Simulation summary

* lanthanum chromium oxide (Imma): PBEsol (remark: doubtful) hole conductivity effective mass (directional harmonic mean) 3.162 m0
* ZnTiBr6 (R-3): r²SCAN mean atomic volume 26.4 Å³ per atom
* SrMg2Zn2 (I4/mmm): HSE06 mean atomic volume 24.8 Å³ per atom
* CoNiFe6 (Cmmm): PBEsol N(E) within ~0.2 eV of EF 1.014 states/eV per atom, spin polarisation in the vicinity of the Fermi level -3.37 %, highest spin moment of any atom 2.437 Bohr magnetons
* ZrTaGaC (P63mc): r²SCAN N(E) within ~0.4 eV of EF 0.304 states/eV per atom
* Hf6N6TeS2 (P-31m): LDA (remark: doubtful) hole conductivity effective mass (directional harmonic mean) 0.399 m0
* Al2SSe2 (I41md), at 2 GPa: AM05 CBM effective mass 0.44 m0
* C4H4N8O2 (P21/c), +1.2% uniaxial strain along [001]: r²SCAN+D3(BJ) CBM effective mass 5.33 m0
* Mn3GaVSe8 (R3m): PBEsol (remark: doubtful) N(E) within ~0.4 eV of EF 0.497 states/eV per atom, spin polarisation in the vicinity of the Fermi level -20.18 %, highest spin moment of any atom 2.374 Bohr magnetons
* InAu2Al2P5 (C2221): r²SCAN calculated VBM–CBM gap 0.00 eV
* C14H8S6 (P21/c), at 2 GPa: r²SCAN+D3(BJ) lowest ω_opt(Γ) (< 0 if imaginary) 19.42 cm^-1
* C14H24CoN2O15P4 (C2/c): TASK highest spin moment of any atom 2.762 Bohr magnetons
* Mg2Hg3ZnS6 (P3m1), at 2 GPa: PBEsol calculated minimum direct band gap 0.527 eV
* Ca2LaYCu2Se6 (Pm): SevenNet-l3i5 (machine-learned potential) lowest ω_opt(Γ) (< 0 if imaginary) 43.14 cm^-1
* In2FeCo9N3 (P-3m1): r²SCAN calculated VBM–CBM gap 0.00 eV
* CH3Cl (Cmc21), at 6 GPa: rVV10 mean atomic volume 8.9 Å³ per atom
* Pt5Sn2 (P4/mmm): HSE06 mean atomic volume 17.4 Å³ per atom
* Ta2HfVC3 (Cm): PET-OMat-S (machine-learned potential) ΔHf -0.68 eV per atom
* SrCuSBr (P4/nmm): OFR2 calculated minimum direct band gap 0.532 eV
* MgVO3 (Cmcm): TASK highest spin moment of any atom 1.126 Bohr magnetons
* Rb2SiH6 (Fm-3m): HSE06 polycrystalline Poisson's ratio ν (Hill average) 0.261, longitudinal wave velocity of the polycrystalline aggregate 3.508 km/s, transverse sound velocity vt of the polycrystalline aggregate 1.996 km/s, Debye temperature ΘD from the average sound velocity 267.7 K
* wurtzite-kesterite Ag2ZnSiS4, +1% uniaxial strain along [001]: MACE-MPA-0 (machine-learned potential) strain energy 0.313 meV atom⁻¹, uniaxial tensile stress (negative in compression) 0.475 GPa
* Sc5GeSeS4 (C2/m), +3.6% biaxial strain in the (010) plane: r²SCAN+SOC N(E) within ~0.4 eV of EF 0.247 states/eV per atom
* Cs4IrS4 (C2/m), +1.5% uniaxial strain along [100]: r²SCAN (remark: not the ground state) mean atomic volume 35.9 Å³ per atom
* PtCo4Ni3 (Pmm2), -1% biaxial strain in the (010) plane: PBEsol mean atomic volume 11.0 Å³ per atom
* ordered Co3Al0.5Ga0.5 (P4/mmm), -0.75% biaxial strain in the (110) plane: PBEsol mean atomic volume 10.9 Å³ per atom
* C10H10F6IN2P (C2/m): r²SCAN+D4 (remark: doubtful) hole conductivity effective mass (directional harmonic mean) 1.686 m0
* TaPt4S6Se4 (P3m1): rSCAN N(E) within ~0.4 eV of EF 0.210 states/eV per atom
* HfTa3V4 (Cmmm): MACE-MPA-0 (machine-learned potential) (remark: without LO-TO splitting) highest optical phonon frequency at Γ 192 cm^-1
* Ag2Zn3Al3 (R32): PBEsol (remark: without LO-TO splitting) highest optical phonon frequency at Γ 368 cm^-1
* NpMn2Si2 (I4/mmm): r²SCAN (remark: doubtful) mean atomic volume 16.2 Å³ per atom
* RuInO4 (P21/c): PBEsol (remark: doubtful) mean atomic volume 11.6 Å³ per atom